Compound, Space group, System, Functional, Result
aluminum, Fm-3m, "cleavage through a sheet of Zn on Al sites in the (111) plane, Γ_Zn = 3.63 nm⁻² (1 per 4 primitive 2D cells), cell charge q = 0, cleaved between atomic planes spaced by 2.30 Å", DFT-r2SCAN, cleavage stress σ at an opening of 0.25 Å (unrelaxed) 10.8 GPa; cleavage stress σ at an opening of 0.45 Å (unrelaxed) 13.2 GPa; cleavage stress σ at an opening of 0.49 Å (unrelaxed) 13.2 GPa; cleavage stress σ at an opening of 0.65 Å (unrelaxed) 12.5 GPa; cleavage stress σ at an opening of 0.9 Å (unrelaxed) 10.1 GPa; cleavage stress σ at an opening of 1.4 Å (unrelaxed) 5.72 GPa
Cu, Fm-3m, "cleavage through a sheet of Sn on Cu sites in the (100) plane, 3.92 Sn per nm² or 1 per 4 primitive cells of the plane, neutral cell, cut between atomic planes 1.79 Å apart", DFT-r2SCAN, cleavage stress σ at an opening of 2.2 Å (unrelaxed) 3.61 GPa